First-principles data

## Si₃N₄(0001) (β phase, NH₂: 6.0 nm⁻², NH: 6.0 nm⁻²), N atom (in a molecule with no bond to the surface; bonded to 2 C and Si; accepting an H bond from N; one of 3 alike) of intact adsorbed SiH(NMe2)3, coverage 0.67 per nm²
r2SCAN ΔSCF on r2SCAN+rVV10 geometries results
remark: not checked against measurements
ΔBE(N 1s) vs. N bonded to 2 C and Si in SiH(NMe2)3(g): -0.56 eV
N 1s XPS binding energy shift due to initial-state effects, relative to N attached to 2 C and Si in 3DMAS vapor: 0.28 eV
final-state contribution to the N 1s core-level shift vs. N bonded to 2 C and Si in gas-phase SiH(NMe2)3: -0.84 eV

## bare W(110), N atom (bonded to 2 C and Hf; one of 2 alike) of intact adsorbed HfCp(NMe2)3, coverage 0.88 per nm²
RPBE ΔSCF on r2SCAN+rVV10 geometries results
remark: not checked against measurements; partly dissociated, with a bond stretched by over 18%
core-level N 1s binding-energy shift (relative to N bonded to 2 C and Hf in gaseous HfCp(NMe2)3, a mean over 3 such atoms, after adding the adsorbate-free surface's work function): -0.35 eV

## hydroxylated (1̄11) surface of monoclinic ZrO₂ with 4.5 bridging OH groups per nm², N atom (in C6H18N3Ti; bonded to 2 C and Ti) of the adsorbed product of the step O-H* + Ti(NMe2)4 → O-Ti(NMe2)3* + HNMe2, coverage 0.75 per nm²
r2SCAN ΔSCF on r2SCAN+rVV10 geometries results
remark: not checked against measurements; the product may have lower forms
N 1s core-level shift (CLS) referenced to N bonded to 2 C and Ti in a free Ti(NMe2)4 molecule: -0.60 eV
initial-state part of the N 1s shift (relative to N bonded to 2 C and Ti in gaseous Ti(NMe2)4): 0.40 eV
final-state (screening) part of the N 1s shift (relative to N bonded to 2 C and Ti in gaseous Ti(NMe2)4): -1.00 eV

## bare Cu(111), N atom (bonded to 2 C and P; one of 3 alike) of intact adsorbed P(NMe2)3, coverage 1.14 per nm²
RPBE ΔSCF on r2SCAN+rVV10 geometries results
remark: not checked against measurements; the hole is probably overscreened in this small cell
core-level N 1s binding-energy shift (relative to N bonded to 2 C and P in gaseous P(NMe2)3, after adding the adsorbate-free surface's work function): 0.14 eV

## hydroxylated monoclinic HfO2(001), with 7.6 bridging OH per nm², N atom (in C11H24HfN3; bonded to 2 C and Hf, and to Hf of the surface) of reacted HfCp(NMe2)3 (turned into C11H24HfN3 (with H from the slab, on Hf and O)), coverage 0.95 per nm²
r2SCAN ΔSCF on r2SCAN+rVV10 geometries results
remark: not checked against measurements; other products may be lower
N 1s core-level shift (CLS) vs. N bonded to 2 C and Hf in gas-phase CpHf(NMe2)3, averaged over 3 such atoms: 0.48 eV
initial-state term of the N 1s BE shift, ref. N bonded to 2 C and Hf in gaseous HfCp(NMe2)3 (average of 3 such atoms): 1.62 eV
ΔBE_FS(N 1s) vs. N bonded to 2 C and Hf in gas-phase CpHf(NMe2)3, averaged over 3 such atoms: -1.14 eV

## amorphous Al₂O₃ bearing 7.2 OH groups per square nanometer, N atom (bonded to 2 C and Mo, and to Al of the surface) of intact adsorbed Mo(NtBu)2(NMe2)2, coverage 0.45 per nm²
HSE06 ΔSCF on r2SCAN+rVV10 geometries results
remark: not checked against measurements; one small patch, and a learned potential made the glass; the surface is metastable, as it has a lower form; at best metastable, as a reacted form is lower; a bond of the surface opens
N 1s XPS binding-energy shift relative to N bonded to 2 C and Mo in gaseous (tBuN)2(Me2N)2Mo: 0.97 eV

## p(2×2) asymmetric-dimer reconstruction of clean Ge(100), N atom (bonded to H, N and C) of intact adsorbed benzotriazole, coverage 0.78 per nm²
HSE06 ΔSCF on r2SCAN+rVV10 geometries results
remark: not checked against measurements; less sure, as electrons probably drifted into a level that the hole pulls down
core-level N 1s binding-energy shift (relative to N bonded to H, C and N in gaseous benzotriazole): -0.50 eV

## AlN, Zr–B defect pair (Zr(Al)–B(Al)), charge +1, atom: N with 1 B at 1.68 Å, 2 Al at 1.94 to 1.95 Å and 1 Zr at 2.07 Å, 1.7 Å from the defect
r2SCAN ΔSCF results
remark: such values missed their lab check
binding-energy shift of the N 1s photoemission peak from its position in the defect-free material: 0.64 eV
N 1s BE shift due to initial-state effects, relative to the perfect lattice: 0.97 eV
screening contribution to the N 1s binding-energy shift with respect to the pristine crystal: -0.33 eV